Calculated properties

[LDA] HgIn₂PbCl₄ in C2/m: mean electron effective mass = 0.31 m_e